Simulation summary

TASK on r2SCAN+rVV10 geometries predicts that (0001)-oriented WZ Al0.67Sc0.33N between two shorted SrNbO3(001) electrodes terminated by SrO planes (8 cation planes thick, ordered alloy with zigzag chains of the rarer cation, cubic perovskite SrNbO3 strained to fit the film, abrupt single-domain model) (remark: not checked against measurements; an electrode reconstructed; carriers spilled into the film in r2SCAN+rVV10, so barriers and fields reflect a pinned band edge, not the interface) has an electric field across the film thickness (negative when opposing the polarisation) of -16.1 MV/cm. TASK on r2SCAN+rVV10 geometries predicts that an orthorhombic (Pca2_1) Hf0.5Zr0.5O2(001) ferroelectric capacitor with Ti-terminated TiN(111) electrodes at zero bias (8 cation planes thick, ordered alloy, at +2% biaxial strain, rock-salt TiN strained to fit the film, abrupt single-domain model, polarization counted from cubic fluorite) (remark: not checked against measurements; a band edge is near the Fermi level in r2SCAN+rVV10, so carriers may spill into the film) has an electric field across the film thickness (negative when opposing the polarisation) of -4.5 MV/cm. PBEsol on r2SCAN+rVV10 geometries predicts that the short-circuited Pt/PbTiO3/Pt heterostructure (tetragonal P4mm film, all layers (001)-oriented) (thickness 17 cation planes, terminated by TiO2, in-plane biaxial strain -1%, face-centered cubic platinum strained to match the ferroelectric, abrupt junctions, single-domain state) (remark: not checked against measurements) has an electric field across the film thickness (negative when opposing the polarisation) of -0.1 MV/cm. TASK on r2SCAN+rVV10 geometries predicts that a short-circuited Ru(0001)/Hf0.5Zr0.5O2(111)/Ru(0001) capacitor with a polar Pca2_1 film (6 cation planes thick, ordered alloy, hcp Ru strained to fit the film, abrupt single-domain model, polarization counted from cubic fluorite, with Ta in place of all the outermost cations and 1/2 O added for each outermost cation at its top interface, polarized away from the top interface) (remark: not checked against measurements) has an electric field across the film thickness (negative when opposing the polarisation) of 6.5 MV/cm.